Simulation summary

| formula | symmetry | case | functional | magnetic moment per atom [Bohr magnetons per atom] |
|---|---|---|---|---|
| TiHf$_{2}$VO$_{8}$ | P2, #3 | - | SCAN | 0.08 |
| Sc$_{3}$V$_{3}$Tl$_{2}$C$_{2}$ | P$\bar{4}$m2, #115 | -1% (110) biaxial strain | PBE | 0.28 |